First-principles data

When Cs2MnSe2 (P42/m) is calculated with a learned potential, on slabs that it relaxed and DFT didn't, the mean surface energy γ of the equilibrium morphology (slabs relaxed by ML force field, not by DFT) is 0.09 J m-2, the area fraction of the dominant facet family in the Wulff shape (MLIP-relaxed slabs, no DFT relaxation) is 76 %, the equilibrium morphology flatness from MLFF-optimised slabs without DFT re-optimisation is 1, the elongation of the Wulff polyhedron based on surface slabs relaxed by a machine-learned force field instead of DFT is 5.77 and the ECS sphericity from MLFF-relaxed slabs without DFT relaxation is 0.66.

We ran a learned potential, on slabs that it relaxed and DFT didn't on KLaHf2Au4Ga4 (P-6m2) and found that its mean surface energy γ of the equilibrium morphology (slabs relaxed by ML force field, not by DFT) is 0.98 J m-2, its area fraction of the dominant facet family in the Wulff shape (MLIP-relaxed slabs, no DFT relaxation) is 50 %, its equilibrium morphology flatness from MLFF-optimised slabs without DFT re-optimisation is 2.58, its elongation of the Wulff polyhedron based on surface slabs relaxed by a machine-learned force field instead of DFT is 1 and its ECS sphericity from MLFF-relaxed slabs without DFT relaxation is 0.81.

We ran a learned potential, on slabs that it relaxed and DFT didn't on GeSi2P3 (P4/m, No. 83) and found that its mean surface energy γ of the equilibrium morphology (slabs relaxed by ML force field, not by DFT) is 0.62 J m-2, its area fraction of the dominant facet family in the Wulff shape (MLIP-relaxed slabs, no DFT relaxation) is 73 %, its equilibrium morphology flatness from MLFF-optimised slabs without DFT re-optimisation is 1, its elongation of the Wulff polyhedron based on surface slabs relaxed by a machine-learned force field instead of DFT is 2 and its ECS sphericity from MLFF-relaxed slabs without DFT relaxation is 0.83.

We ran a learned potential, on slabs that it relaxed and DFT didn't on W3SbSe5 (Cm, No. 8) and found that its mean surface energy γ of the equilibrium morphology (slabs relaxed by ML force field, not by DFT) is 0.45 J m-2, its area fraction of the dominant facet family in the Wulff shape (MLIP-relaxed slabs, no DFT relaxation) is 67 %, its equilibrium morphology flatness from MLFF-optimised slabs without DFT re-optimisation is 5.01, its elongation of the Wulff polyhedron based on surface slabs relaxed by a machine-learned force field instead of DFT is 1.11 and its ECS sphericity from MLFF-relaxed slabs without DFT relaxation is 0.61.

We ran a learned potential, on slabs that it relaxed and DFT didn't on scandium hafnium thallium nitride (ScHf2Tl2N2) (P-3m1, No. 164) and found that its mean surface energy γ of the equilibrium morphology (slabs relaxed by ML force field, not by DFT) is 1.20 J m-2, its area fraction of the dominant facet family in the Wulff shape (MLIP-relaxed slabs, no DFT relaxation) is 66 %, its equilibrium morphology flatness from MLFF-optimised slabs without DFT re-optimisation is 1.29, its elongation of the Wulff polyhedron based on surface slabs relaxed by a machine-learned force field instead of DFT is 1 and its ECS sphericity from MLFF-relaxed slabs without DFT relaxation is 0.85.

When calcium niobium oxide (CaNb4O11) (P6_322, No. 182) is calculated with a learned potential, on slabs that it relaxed and DFT didn't, the mean surface energy γ of the equilibrium morphology (slabs relaxed by ML force field, not by DFT) is 1.03 J m-2, the area fraction of the dominant facet family in the Wulff shape (MLIP-relaxed slabs, no DFT relaxation) is 46 %, the equilibrium morphology flatness from MLFF-optimised slabs without DFT re-optimisation is 1, the elongation of the Wulff polyhedron based on surface slabs relaxed by a machine-learned force field instead of DFT is 1.5 and the ECS sphericity from MLFF-relaxed slabs without DFT relaxation is 0.93.

We ran a learned potential, on slabs that it relaxed and DFT didn't on gadolinium oxide (Gd2O3) (R-3m, No. 166) and found that its mean surface energy γ of the equilibrium morphology (slabs relaxed by ML force field, not by DFT) is 0.89 J m-2, its area fraction of the dominant facet family in the Wulff shape (MLIP-relaxed slabs, no DFT relaxation) is 55 %, its equilibrium morphology flatness from MLFF-optimised slabs without DFT re-optimisation is 2.35, its elongation of the Wulff polyhedron based on surface slabs relaxed by a machine-learned force field instead of DFT is 1 and its ECS sphericity from MLFF-relaxed slabs without DFT relaxation is 0.79.

When rubidium strontium iodide (RbSr2I5) (I4/mcm, No. 140) is calculated with a learned potential, on slabs that it relaxed and DFT didn't, the mean surface energy γ of the equilibrium morphology (slabs relaxed by ML force field, not by DFT) is 0.22 J m-2, the area fraction of the dominant facet family in the Wulff shape (MLIP-relaxed slabs, no DFT relaxation) is 25 %, the equilibrium morphology flatness from MLFF-optimised slabs without DFT re-optimisation is 1.44, the elongation of the Wulff polyhedron based on surface slabs relaxed by a machine-learned force field instead of DFT is 1 and the ECS sphericity from MLFF-relaxed slabs without DFT relaxation is 0.94.